Formula & Space group & Case & Functional & Remark & Defect formation energy [eV] \\
\hline
Ti$_3$SiO$_8$ & Pm & neutral silicon self-interstitial (Si$_{\mathrm{i}}$), 24-atom simulation cell, with respect to the elemental phases & SCAN & doubtful: it includes the strain energy of another functional's geometry & 2.64 \\
ordered Hf$_{0.5}$Ti$_{0.5}$C & P4/nmm & neutral carbon vacancy (VC) (next to 1 Hf and 5 Ti), 32-atom simulation cell, with respect to the elemental phases & WC & doubtful: it includes the strain energy of another functional's geometry & 1.14 \\
RbAg$_2$PS$_2$Se$_2$ & C2 & neutral selenium-on-sulfur antisite (SeS), 32-atom simulation cell, with respect to the elemental phases & hybrid DFT (HSE06) & doubtful: it includes the strain energy of another functional's geometry & 0.31 \\
HfMnPd$_{14}$ & P4/mmm & neutral palladium vacancy (VPd) (site 1 of 5), 32-atom simulation cell, with respect to the elemental phases & DFT (r2SCAN) & doubtful: it includes the strain energy of another functional's geometry & 1.31 \\
TaNb$_4$Cu$_4$Si$_4$ & I4/m & neutral silicon vacancy (VSi), 26-atom simulation cell, with respect to the elemental phases & DFT-LDA & doubtful: it includes the strain energy of another functional's geometry & 4.18 \\
MoCo$_5$ & R$\bar{3}$c & neutral cobalt-on-molybdenum antisite (CoMo), 36-atom host supercell, Mo-rich regime & DFT (r2SCAN) & - & -0.86 \\
CaMoO$_4$ & I4$_1$/amd & neutral molybdenum vacancy (VMo), 48-atom simulation cell, with respect to the elemental phases & DFT (PBEsol) & - & 16.22 \\
Ti5GaSi2 & I4/mcm & neutral Ga-on-Ti antisite (11-fold site), 32-atom cell, from the pure elements & r2SCAN+D3(BJ)-ATM & - & 1.23 \\
MoNi$_8$ & I4/mmm & neutral nickel vacancy (VNi) (next to 2 Mo and 10 Ni), 27-atom host supercell, Mo-rich regime & hybrid DFT (HSE06) & doubtful: it includes the strain energy of another functional's geometry & 1.60 \\
TaMnFeSn & F$\bar{4}$3m & neutral manganese vacancy (VMn), 32-atom simulation cell, with respect to the elemental phases & rev-vdW-DF2 & doubtful: it includes the strain energy of another functional's geometry & 0.48 \\
CaLa$_6$Te$_8$ & I4/mmm & neutral tellurium vacancy (VTe) (5-fold site), 30-atom simulation cell, with respect to the elemental phases & DFT-LDA & doubtful: it includes the strain energy of another functional's geometry & 4.36 \\
Al$_3$N$_2$P & Cm & neutral phosphorus vacancy (VP) (site 1 of 2), 36-atom simulation cell, with respect to the elemental phases & PET-OMat-S (machine-learned potential) & - & 1.29 \\
ordered Ba$_{0.5}$Sr$_{0.5}$TlI$_3$ & R3 & neutral strontium-on-thallium antisite (SrTl) (site 2 of 2), 30-atom simulation cell, with respect to the elemental phases & r2SCAN+D3(BJ)-ATM & doubtful: it includes the strain energy of another functional's geometry & -1.37 \\
TaNb2Rh3 & P4/mmm & neutral O interstitial, 24-atom cell, from the pure elements & hybrid DFT (HSE06) & doubtful: it includes the strain energy of another functional's geometry & -2.61 \\
Sr$_2$Au & Pnnm & neutral strontium self-interstitial (Sr$_{\mathrm{i}}$), 24-atom host supercell, Au-rich regime & PET-MAD-S 1.6 (machine-learned potential) & - & 1.35 \\
NiRe$_2$O$_8$ & P$\bar{3}$m1 & neutral oxygen vacancy (VO) (1-fold site), 33-atom simulation cell, with respect to the elemental phases & DFT (r2SCAN) & doubtful: it includes the strain energy of another functional's geometry & 3.79 \\
MgPb$_2$Se$_3$ & P$\bar{3}$m1 & neutral lead-on-selenium antisite (PbSe) (site 4 of 4), 48-atom simulation cell, with respect to the elemental phases & PET-OMat-S (machine-learned potential) & - & 3.45 \\
ordered Hf$_{0.5}$Zr$_{0.5}$TiAs & I4mm & neutral hafnium vacancy (VHf), 30-atom simulation cell, with respect to the elemental phases & hybrid DFT (HSE06) & doubtful: it includes the strain energy of another functional's geometry & 3.22 \\
Hg2Zn2Se3Te & R3m & neutral Zn vacancy (site 2 of 2), 32-atom cell, from the pure elements & DFT (r2SCAN) & doubtful & 2.38 \\
LiCaGaF6 & P312 & neutral O interstitial, 27-atom cell, from the pure elements & hybrid DFT (HSE06) & - & 2.93 \\
ordered RuGe$_{0.125}$Si$_{0.875}$ & P4/mmm & neutral silicon vacancy (VSi) (site 5 of 5), 32-atom simulation cell, with respect to the elemental phases & hybrid DFT (HSE06) & doubtful: it includes the strain energy of another functional's geometry & 1.57 \\
Ti$_2$Cr$_2$C$_3$N & R$\bar{3}$m & neutral titanium-on-chromium antisite (TiCr), 32-atom simulation cell, with respect to the elemental phases & DFT-LDA & doubtful: it includes the strain energy of another functional's geometry & -2.25 \\
Ga$_3$Al$_4$As$_2$Sb$_5$ & P1 & neutral antimony-on-arsenic antisite (SbAs) (site 2 of 2), 28-atom simulation cell, with respect to the elemental phases & DFT (PBEsol) & - & 0.45 \\
La$_3$Y$_5$S$_8$ & R$\bar{3}$m & neutral lanthanum vacancy (VLa), 32-atom simulation cell, with respect to the elemental phases & DFT (r2SCAN) & - & 1.60 \\